DFT results

crystal  symmetry  case  theory  result
corundum-type In₂O₃  -  Na_{In}, 1/16 substitution  r2SCAN+rVV10  total spin moment m_s of the cell 2 μB; highest spin moment of any atom 0.278 μB
TaV2N  C2/m  -  PBEsol  density of electronic states g(E) within roughly 0.2 eV on either side of the Fermi level 0.594 states/eV per atom; mean magnitude of the group velocity on the Fermi surface 3.217 10⁵ m/s
six-layer hexagonal BaRuO₃  -  K_{Ba} (site 1 of 2), 1/6 substitution  optPBE-vdW  density of electronic states g(E) within roughly 0.4 eV on either side of the Fermi level 0.705 states/eV per atom
LaSO  Cmce  (110) surface, 5.4 Å film  r2SCAN  average distance from each atom to its closest neighbor 2.152 Å; slab thickness between the outermost nuclei 4.497 Å; minimum atomic pair distance r_min 2.103 Å
cubic ZrV₄W  #216  Zr_{W}⁰, supercell of 24 atoms  TASK  density of electronic states g(E) within roughly 0.4 eV on either side of the Fermi level 1.265 states/eV per atom
(101̄0) rhombohedral K₂HF surface  #166  6.7 Å thin film  HISS  computed minimum direct band gap 2.933 eV
tetragonal Fe₇Pt₆Pd  #123  -  PBEsol  density of electronic states g(E) within roughly 0.4 eV on either side of the Fermi level 0.768 states/eV per atom; spin polarisation near the Fermi level -34.18 %; Voigt–Reuss–Hill shear modulus 107.3 GPa; Young's modulus (Voigt–Reuss–Hill average) 277.7 GPa; elastic stiffness coefficient c11 418.8 GPa; elastic stiffness coefficient c12 86.82 GPa
(110) tetragonal SrCa₂Au₃ surface  #123  7.7 Å thin film  r2SCAN  average distance from each atom to its closest neighbor 3.058 Å; slab thickness between the outermost nuclei 5.501 Å; minimum atomic pair distance r_min 2.970 Å